Ag1 In2 Na1 Te4 [No. 121]; PBEsol (remark: doubtful: the gap is so narrow that the bands may be inverted); CBM effective mass: 0.05 m₀
Ca2 F1 N1 [No. 227]; N12; CBM effective mass: 0.46 m₀
Ca2PbI6 [P-31m], sheet, 1 layer; HISS+SOC (remark: doubtful); CBM effective mass: 1.92 m₀
Al4 Ga4 S4 Se1 Te3 [No. 156]; r2SCAN+D3(BJ); CBM effective mass: 0.50 m₀
SnSSe [C2/c]; LDA (remark: doubtful); CBM effective mass: 0.38 m₀
Br1 O4 Rb1 [No. 62]; PBEsol; CBM effective mass: 0.80 m₀
Co3 Ir1 P4 Sb4 [No. 1]; AK13; CBM effective mass: 0.44 m₀
BaCaBiBr [R-3m]; PBEsol; CBM effective mass: 0.64 m₀